SnIn5 [R32] was studied in DFT (r2SCAN), where its average atomic basin volume of indium from Bader analysis equals 26.1 Å³ and its average atomic basin volume of tin from Bader analysis equals 29.0 Å³.
Within r²SCAN+rVV10, SrCa2SnTe4 [P2/m] is found to have an average atomic basin volume of strontium from Bader analysis of 20.0 Å³, an average atomic basin volume of calcium from Bader analysis of 15.0 Å³, an average atomic basin volume of tin from Bader analysis of 26.3 Å³ and an average atomic basin volume of tellurium from Bader analysis of 47.8 Å³.
Within r²SCAN+rVV10, C22H24N4O10 [P-1] is found to have an average atomic basin volume of carbon from Bader analysis of 8.4 Å³, an average atomic basin volume of hydrogen from Bader analysis of 5.4 Å³, an average atomic basin volume of oxygen from Bader analysis of 17.5 Å³ and an average atomic basin volume of nitrogen from Bader analysis of 12.5 Å³.
Zn4Cr [I4/m] was studied in DFT (r2SCAN), where its average atomic basin volume of chromium from Bader analysis equals 13.0 Å³ and its average atomic basin volume of zinc from Bader analysis equals 14.7 Å³.
Within DFT (r2SCAN), TaSi [P213] is found to have an average atomic basin volume of tantalum from Bader analysis of 14.8 Å³ and an average atomic basin volume of silicon from Bader analysis of 16.8 Å³.
CaCoSi2 [P21/m] was studied in DFT (r2SCAN), where its average atomic basin volume of calcium from Bader analysis equals 12.8 Å³, its average atomic basin volume of cobalt from Bader analysis equals 15.1 Å³ and its average atomic basin volume of silicon from Bader analysis equals 18.9 Å³.
Within r²SCAN+rVV10, NbCsS3 [P21/m] is found to have an average atomic basin volume of cesium from Bader analysis of 35.6 Å³, an average atomic basin volume of niobium from Bader analysis of 13.3 Å³ and an average atomic basin volume of sulfur from Bader analysis of 31.7 Å³.
Within DFT (r2SCAN), GaMoZr2 [P4/mmm] is found to have an average atomic basin volume of zirconium from Bader analysis of 15.4 Å³, an average atomic basin volume of molybdenum from Bader analysis of 22.6 Å³ and an average atomic basin volume of gallium from Bader analysis of 21.6 Å³.
Within r²SCAN+U, Mn3Ba4O10 [Cmce] is found to have an average atomic basin volume of barium from Bader analysis of 22.6 Å³, an average atomic basin volume of manganese from Bader analysis of 6.6 Å³ and an average atomic basin volume of oxygen from Bader analysis of 12.9 Å³.
SnAg5Mg2 [I4/mmm] was studied in DFT (r2SCAN), where its average atomic basin volume of magnesium from Bader analysis equals 6.3 Å³, its average atomic basin volume of silver from Bader analysis equals 22.2 Å³ and its average atomic basin volume of tin from Bader analysis equals 24.0 Å³.
Al8Ni4Y [I4/mmm] was studied in DFT (r2SCAN), where its average atomic basin volume of yttrium from Bader analysis equals 14.8 Å³, its average atomic basin volume of nickel from Bader analysis equals 20.3 Å³ and its average atomic basin volume of aluminum from Bader analysis equals 11.0 Å³.
Within DFT (r2SCAN), GaTi4Ge7 [I-4m2] is found to have an average atomic basin volume of titanium from Bader analysis of 10.7 Å³, an average atomic basin volume of gallium from Bader analysis of 15.6 Å³ and an average atomic basin volume of germanium from Bader analysis of 19.0 Å³.
Within DFT (r2SCAN), TiNb4Zn [P4/mmm] is found to have an average atomic basin volume of titanium from Bader analysis of 12.4 Å³, an average atomic basin volume of niobium from Bader analysis of 18.7 Å³ and an average atomic basin volume of zinc from Bader analysis of 15.9 Å³.
Within DFT (r2SCAN), Al4Mg8La [I4/mmm] is found to have an average atomic basin volume of lanthanum from Bader analysis of 28.0 Å³, an average atomic basin volume of magnesium from Bader analysis of 9.7 Å³ and an average atomic basin volume of aluminum from Bader analysis of 41.2 Å³.
Fe4NiCuO8 [C2/m] was studied in r²SCAN+U, where its average atomic basin volume of copper from Bader analysis equals 8.7 Å³, its average atomic basin volume of nickel from Bader analysis equals 8.5 Å³, its average atomic basin volume of iron from Bader analysis equals 8.4 Å³ and its average atomic basin volume of oxygen from Bader analysis equals 12.0 Å³.
BaCoAs2O8 [R-3] was studied in r²SCAN+U, where its average atomic basin volume of barium from Bader analysis equals 25.0 Å³, its average atomic basin volume of cobalt from Bader analysis equals 6.5 Å³, its average atomic basin volume of arsenic from Bader analysis equals 7.6 Å³ and its average atomic basin volume of oxygen from Bader analysis equals 13.7 Å³.
Ba4PI2Br [P2/m] was studied in r²SCAN+rVV10, where its average atomic basin volume of barium from Bader analysis equals 30.9 Å³, its average atomic basin volume of phosphorus from Bader analysis equals 43.2 Å³, its average atomic basin volume of iodine from Bader analysis equals 51.6 Å³ and its average atomic basin volume of bromine from Bader analysis equals 39.4 Å³.
Ho3ScO6 [R-3] was studied in DFT (r2SCAN), where its average atomic basin volume of holmium from Bader analysis equals 13.5 Å³, its average atomic basin volume of scandium from Bader analysis equals 8.3 Å³ and its average atomic basin volume of oxygen from Bader analysis equals 14.9 Å³.
Within DFT (r2SCAN), PdCu4Al5 [P4/mmm] is found to have an average atomic basin volume of palladium from Bader analysis of 22.1 Å³, an average atomic basin volume of copper from Bader analysis of 17.6 Å³ and an average atomic basin volume of aluminum from Bader analysis of 7.9 Å³.
IrLaF6 [P-31c] was studied in DFT (r2SCAN), where its average atomic basin volume of lanthanum from Bader analysis equals 19.5 Å³, its average atomic basin volume of iridium from Bader analysis equals 14.0 Å³ and its average atomic basin volume of fluorine from Bader analysis equals 15.4 Å³.
C14H22O4 [P21] was studied in r²SCAN+rVV10, where its average atomic basin volume of carbon from Bader analysis equals 7.4 Å³, its average atomic basin volume of hydrogen from Bader analysis equals 6.4 Å³ and its average atomic basin volume of oxygen from Bader analysis equals 14.2 Å³.
AlGaZnTa [I-4m2] was studied in DFT (r2SCAN), where its average atomic basin volume of tantalum from Bader analysis equals 19.6 Å³, its average atomic basin volume of zinc from Bader analysis equals 14.5 Å³, its average atomic basin volume of gallium from Bader analysis equals 16.5 Å³ and its average atomic basin volume of aluminum from Bader analysis equals 10.9 Å³.
Within DFT (r2SCAN), Ru2MnHf3 [P4/mmm] is found to have an average atomic basin volume of hafnium from Bader analysis of 13.8 Å³, an average atomic basin volume of manganese from Bader analysis of 17.7 Å³ and an average atomic basin volume of ruthenium from Bader analysis of 21.0 Å³.
Within r²SCAN+rVV10, In2Ca3As4 [C2/c] is found to have an average atomic basin volume of calcium from Bader analysis of 15.1 Å³, an average atomic basin volume of indium from Bader analysis of 21.7 Å³ and an average atomic basin volume of arsenic from Bader analysis of 37.5 Å³.